compound; space group; case; method; remark; result
tetragonal AgPdSr2N; P4/mmm; -; GGA-PBEsol; -; "softest optical mode frequency at q = 0 (negative if unstable) 38.30 cm⁻¹; e-ph resistivity at 300 K (I ∥ ab) 42.45 micro-ohm cm; e-ph resistivity at 300 K (I ∥ c) 11.22 micro-ohm cm; electron-phonon coupling constant λ 0.221; 300 K electron mean free path 11.08 nm"
tetragonal SnZn2SiAs4; I-42m; P = 0.5 GPa; LDA; doubtful: the gap is so narrow that the bands may be crossed or inverted; calculated minimum vertical band gap 0.136 eV
tetragonal GaCuNi2; I-4m2; -; HSE06; -; "density of states within about 0.2 eV of the Fermi energy 0.338 states/eV per atom; mean Fermi speed 7.773 10⁵ m/s"
NbVW; P-3m1; +3.6% shear strain between [0001] and [1-100]; HSE06; -; softest optical mode frequency at q = 0 (negative if unstable) 130.7 cm⁻¹
rhombohedral Ga4In3P4As3; R3m; -; optB86b-vdW; doubtful: it includes the strain energy of another functional's geometry; heat of formation -0.25 eV/atom
Sc2SiSe; R-3m; -; r²SCAN; -; heat of formation -1.33 eV/atom
InGa2Al2P5; Imm2; -; r2SCAN+D3(BJ)-ATM; -; cell volume per atom 21.2 Å³ per atom
Zr2GaC; R3m; -; WC; -; heat of formation -0.79 eV/atom
LuMn2O6; P-31m; -; GGA-PBEsol; -; bulk modulus 180 GPa
antiperovskite tetramanganese nitride; Pm-3m; +0.5% [001] uniaxial strain; PET-OMat-S (machine-learned potential); without LO-TO splitting; highest-frequency Γ mode without LO–TO splitting 617 cm⁻¹
W2Ag; Fmmm; -; EAM (force field); -; cell volume per atom 16.8 Å³ per atom
K2AuAgS2; C2/m; -; GGA-PBEsol; -; electron band mass 0.36 mₑ
cubic ZnCuAuTi; F-43m; -; r2SCAN+SOC; -; cell volume per atom 14.7 Å³ per atom
orthorhombic Sn2CSi5; Cmm2; -; PET-OMAD-S (machine-learned potential); -; Debye temperature Θ_D from the average sound velocity 407.4 K
rhombohedral Sn7Si5C2; R3m; -; GGA-PBEsol; without LO-TO splitting; highest-frequency Γ mode without LO–TO splitting 557 cm⁻¹
monoclinic CuCl3; C2/m; -; r2SCAN+D3(BJ); not the ground state; mean distance d_avg of the 2 nearest atoms from the Cl site 2.330 Å